Q: What does HSE06+D3(BJ) give for the W_Hf defect near the amorphous HfO₂/1L WSe₂ interface (z = 5.9 Å into a-HfO₂ (z = 0 at interface 1), bonding neighbors: 7 O) (remark: one site in one model; this method missed its lab check)?
A: The thermodynamic charge transition level ε(+2/+1) relative to the valence band maximum of monolayer WSe₂ is 0.28 eV, the (+2/+1) CTL below the CBM of monolayer WSe₂ is 1.47 eV, the ε(+2/+1) − E_VBM, a-HfO₂ is 2.62 eV, the energy from the +2/+1 transition level up to the amorphous HfO₂ CBM is 2.93 eV, the thermodynamic charge transition level ε(+1/0) relative to the valence band maximum of monolayer WSe₂ is 0.59 eV and the (+1/0) CTL below the CBM of monolayer WSe₂ is 1.16 eV.